{"compound": "amorphous Zr2Al2O7", "system": "reaction Zr-O + HCl → Zr-Cl + H-O of one molecule with one Zr-O bond, at one 2.17 Å bond picked as typical, with the attacked Zr bonded to 8 O, and the leaving O to 1 Al and 2 Zr at angles of 97° and 112° to the bond, in the product", "method": "r²SCAN+rVV10", "remark": "a learned potential made the glass; other bonds change too; the molecule splits at another bond first; the attacked bond doesn't fully break", "interatomic distance from the attacked Zr center to the leaving-group O [angstrom]": 2.29, "distance from the molecule-derived Cl to the attacked Zr site [angstrom]": 2.87, "internuclear distance r from the transferred H to the Cl of the attacking molecule [angstrom]": 3.48, "O···H distance (leaving atom to transferred atom) [angstrom]": 0.98}